DFT results

Formula; Symmetry; Functional; Result
Fr₂AgCuF₆ (francium silver copper fluoride); #139; DFT-r2SCAN; "NN Cu–F separation 1.93 Å; NN Ag–F separation 2.33 Å; NN Fr–F separation 3.11 Å"
Li4NiWO6; C2; DFT-HSE06; magnitude of the largest Ni magnetic moment within atomic spheres 1.69 μB